Simulation summary

We ran PET-MAD-S 1.6 (machine-learned potential) on ordered HgSe0.75Te0.25 (Cm) and found that its lowest optical phonon at the zone centre (negative if imaginary) is 10.98 cm⁻¹. We ran DFT (PBE) on SnTiO4 (I41md) and found that its lowest optical phonon at the zone centre (negative if imaginary) is 34.04 cm⁻¹.